Compound & Space group & Functional & Remark & Enthalpy of formation [eV per atom] & experiment \\
\hline
SnHgSe$_2$ & P6$_3$mc, hexagonal & r2SCAN+rVV10 & - & -0.24 & - \\
TaV$_2$Si$_6$ & C222, orthorhombic & DFT-LDA & doubtful: it includes the strain energy of another functional's geometry & -0.55 & - \\
NaLiGeF$_6$ & P312, trigonal & PBEsol+D3(BJ) & - & -2.77 & - \\
ZrCoNiSi$_2$ & I-4m2, tetragonal & LAK & doubtful: it includes the strain energy of another functional's geometry & -0.69 & - \\
K$_4$HCl$_2$Br & P2/m, monoclinic & vdW-DF3-opt2 & doubtful: it includes the strain energy of another functional's geometry & -1.62 & - \\
Pb$_3$CdSe$_2$Te$_2$ & R3m, rhombohedral & DFT (PBEsol) & - & -0.26 & - \\
LaZnGa$_2$Al$_4$ & P4/mmm, tetragonal & PET-MAD-S 1.6 (machine-learned potential) & - & -0.36 & - \\
ReNi5 & Cmmm & HSE06 hybrid DFT & - & 0.22 & - \\
HgZn4Te3S2 & P1 & r2SCAN meta-GGA & - & -0.60 & - \\
Zr$_4$Ti$_3$NbGe$_4$ & I-42m, tetragonal & vdW-DF2 & - & -0.55 & - \\
KRbAl$_2$Te$_4$ & P2/m, monoclinic & r2SCAN+D3(BJ) & - & -0.91 & - \\
B$_2$NP & P-4m2, tetragonal & PET-OMat-S (machine-learned potential) & - & -0.32 & - \\
Pt$_3$Zn & I4/mmm, tetragonal & r2SCAN+SOC & - & -0.28 & - \\
Na3MnH6 & No. 148 & PET-OMat-S (machine-learned potential) & - & -0.14 & - \\
WNi$_4$Al$_3$ & I4/mmm, tetragonal & r2SCAN meta-GGA & - & -0.40 & - \\
Cu$_4$Pt & C2/m, monoclinic & DFT-LDA & - & -0.08 & - \\
AuSn$_2$In & I4/mmm, tetragonal & r2SCAN meta-GGA & - & 0.13 & - \\
ScAuAg2 & P4mm & r2SCAN+SOC & - & -0.39 & - \\
CuSiSO$_2$ & Pmc2$_1$, orthorhombic & rVV10 & - & -1.43 & - \\
Ga$_2$SiS & I-42d, tetragonal & r2SCAN meta-GGA & - & -0.35 & - \\
AgCuIn$_2$Se$_4$ & I-42m, tetragonal & PET-OMat-S (machine-learned potential) & - & -0.43 & - \\
MgHgS2 & I-42d & DFT (PBEsol) & - & -0.81 & - \\
In$_2$Al$_5$As$_4$Bi$_3$ & R3m, rhombohedral & rSCAN & doubtful: it includes the strain energy of another functional's geometry & -0.26 & - \\
Zr$_3$TiPb$_2$O$_4$ & Amm2, orthorhombic & r2SCAN meta-GGA & - & -2.22 & - \\
Ca$_2$N$_2$F & C2/c, monoclinic & PET-MAD-S 1.6 (machine-learned potential) & - & -1.76 & - \\
CdMg$_2$O$_3$ & P3m1, trigonal & TM & - & -2.09 & - \\
TiTa4Mo & C2/m & PET-OMat-S (machine-learned potential) & - & -0.04 & - \\
Ti$_2$MoCu & P4/mmm, tetragonal & SevenNet-0 (machine-learned potential) & - & -0.25 & - \\
Sc3GaO & Pmmm & r2SCAN meta-GGA & - & -1.57 & - \\
RbNa$_2$Bi & Fm-3m, cubic & DFT-LDA & - & -0.43 & - \\
zinc diarsenide (ZnAs$_2$) & I4$_1$22, tetragonal & PBEsol+D3 & - & -0.06 & ZnAs2 (P21/c): formation enthalpy -7.6 kcal/mol, or -0.11 eV/atom (298 K) \\
MgZn$_5$SSe$_5$ & Cm, monoclinic & SevenNet-0 (machine-learned potential) & - & -0.69 & - \\